First-principles data

[HSE06 hybrid DFT] α-GaN, Zn_{Ga}–As_{N}, charge 0, spin 1/2, about Cs symmetry, nucleus: Ga with 3 N at 1.92 to 1.93 Å and 1 As at 2.29 Å, 2.29 Å from the atom with the most spin: ⁶⁹Ga quadrupole coupling constant = 16.2 MHz, nuclear quadrupole coupling asymmetry η = 0.43, spin-up minus spin-down electron count in the atom's Voronoi cell = 0.011 electrons, spin-up minus spin-down s occupation in the atom's PAW sphere = -0.002 electrons, d-orbital spin population in the atom's PAW sphere = 0.005 electrons